Computed values

| formula | symmetry | case | method | remark | result |
|---|---|---|---|---|---|
| InGa6P7 | Imm2 | +0.8% biaxial strain in the (001) plane | r²SCAN | without LO-TO splitting | highest-frequency Γ mode without LO–TO splitting 383 cm-1 |
| La3Zn2Ga | P4/mmm | +1.5% biaxial strain in the (100) plane, other dimensions held | r²SCAN | without LO-TO splitting | highest-frequency Γ mode without LO–TO splitting 112 cm-1 |
| monoclinic ZrPtSTe3 | Pm | - | rVV10 | - | volume per atom 26.7 Å^3/atom |
| trigonal ZrTaNb2N4 | P3m1 | - | HSE | - | calculated band gap 0.00 eV |